DFT results

We ran r²SCAN on an O atom (of a hydroxyl; neighbours Zn at 1.98 Å (which has 3 O), In at 2.30 Å (6 O), Zn at 2.40 Å (5 O); H at 0.991 Å; 0.99 Å from the defect) at interstitial H (charge -1; as a hydroxyl; nearest metals Zn at 2.3 Å, In at 2.5 Å, Zn at 2.5 Å, Zn at 2.7 Å and In at 3.0 Å) in In-Zn-O in the amorphous phase (In:Zn at. ratio 1:1) (remark: such values missed their lab check; a learned potential made the glass; it may ionize in a larger cell; metals trap two of the electrons, and in HSE06 such forms are almost never as stable as charge +1; includes a lasting rearrangement of the glass) and found that its quadrupole coupling C_Q of ¹⁷O is 5.22 MHz and its field-gradient asymmetry η is 0.68.
We ran r²SCAN with semicore states on an O atom (bonded to 2 In, 1 Ga and 1 Zn at 1.84 to 2.30 Å) in amorphous In-Ga-Zn oxide (In:Ga:Zn = 4:1:1) (defect-free, quenched sample 6) (remark: such values missed their lab check; a learned potential made the glass) and found that its quadrupole coupling C_Q of ¹⁷O is -2.82 MHz.
We ran r²SCAN with semicore states on an O atom (bonded to 4 In at 2.14 to 2.26 Å) in amorphous In-Zn oxide (In:Zn = 5:1) (defect-free, quenched sample 5) (remark: such values missed their lab check; a learned potential made the glass; the sign means little, as η is near 1) and found that its quadrupole coupling C_Q of ¹⁷O is -1.85 MHz.
We ran LAK on r²SCAN geometries on an O atom (bonded to 2 In, 1 Ga and 1 Zn at 1.95 to 2.34 Å) in amorphous In-Ga-Zn oxide (In:Ga:Zn = 2:3:1) (defect-free, quenched sample 7) (remark: such values missed their lab check; a learned potential made the glass) and found that its quadrupole coupling C_Q of ¹⁷O is 2.72 MHz.
We ran LAK on r²SCAN geometries on an O atom (bonded to 3 In and 1 Zn; to 3 In without the defect; 3.08 Å from the defect) at an O vacancy holding two H (charge +2; as one H on metal and a hydroxyl; the missing O was bonded to 3 In and 1 Zn; nearest metals Zn at 1.7 Å, In at 2.0 Å, In at 2.6 Å, In at 3.0 Å and In at 3.6 Å) in In-Zn-O in the amorphous phase (In:Zn at. ratio 1:3) (remark: such values missed their lab check; a learned potential made the glass) and found that its quadrupole coupling C_Q of ¹⁷O is 3.18 MHz.
When an O atom (bonded to 2 In and 1 Ga at 1.82 to 2.19 Å) in amorphous In-Ga-Zn oxide (In:Ga:Zn = 3:1:1) (defect-free, quenched sample 7) is calculated with LAK on r²SCAN geometries (remark: such values missed their lab check; a learned potential made the glass), the quadrupole coupling C_Q of ¹⁷O is 3.51 MHz.
We ran HSE06 on r²SCAN geometries on an O atom (bonded to 1 Ga and 2 Zn; 3.23 Å from the defect) at interstitial H (charge -1; as H on metal; nearest metals Zn at 1.7 Å, Zn at 1.7 Å, Zn at 2.2 Å, Zn at 2.8 Å and Zn at 3.4 Å) in Ga-Zn-O in the amorphous phase (Ga:Zn at. ratio 1:5) (remark: such values missed their lab check; a learned potential made the glass; usually not the lowest form at this charge; the sign means little, as η is near 1) and found that its quadrupole coupling C_Q of ¹⁷O is -4.00 MHz.
When an O atom (bonded to 1 Ga and 3 Zn; 3.76 Å from the defect) at interstitial H (charge +1; as a hydroxyl; nearest metals Ga at 2.3 Å, Zn at 2.4 Å, Zn at 2.5 Å, Zn at 2.5 Å and Ga at 2.9 Å) in amorphous InGaZnO₄ with a low mass density of 5.53 g cm⁻³ is calculated with LAK on r²SCAN geometries (remark: such values missed their lab check; a learned potential made the glass), the quadrupole coupling C_Q of ¹⁷O is 2.33 MHz.